Calculated properties

1. C15H17CuN5O (P2_1, monoclinic): r2SCAN+rVV10 hole effective mass along b 26 mₑ
2. Ba6Bi2Al12O27 (R3): r²SCAN m_h* (∥ c) 4.2 mₑ
3. C17H17ClN2O3 (P-1, triclinic): r2SCAN+rVV10 effective hole mass 8° away from the [10−1] direction 3.8 mₑ, effective hole mass 6° away from the [1−11] direction 7.1 mₑ, effective hole mass 23° away from the [111] direction 19 mₑ
4. strontium zincate (Pnma, orthorhombic): r²SCAN hole mass along the a-axis 0.84 mₑ, hole effective mass along b 7.0 mₑ, m_h* (∥ c) 44 mₑ
5. C6H4CoN4O2 (P2_12_12_1, orthorhombic): r2SCAN+rVV10 hole mass along the a-axis 7.9 mₑ
6. C16H13BrN2O2 (P-1, triclinic): r2SCAN+rVV10 hole effective mass at 13 degrees from the direction perpendicular to the ab plane 13 mₑ, m_h* (15° from a) 21 mₑ, hole effective mass at 12° from the b axis 30 mₑ
7. C12H14O6 (C222_1, orthorhombic): r2SCAN+rVV10 hole mass along the a-axis 3.8 mₑ, hole effective mass along b 48 mₑ
8. C13H13AgN4O3S (P-1, triclinic): r2SCAN+rVV10 effective hole mass 13° away from the [10−1] direction 10 mₑ, m_h* (25° from a) 42 mₑ